First-principles data

Task: estimate the r²SCAN result for orthorhombic YAuSnS3 [No. 63].
Answer: hole eff. mass (directional harmonic avg.) 0.354 mₑ

Task: estimate the GGA-PBEsol result for Rh2CoIn [I4/mmm].
Answer: ρ 11.02 g/cc, average nearest-neighbor distance 2.681 Å, cell length a 4.011 Å, lattice parameter c 7.115 Å and ⟨dNN⟩ (In site, 12-fold coordination) 2.732 Å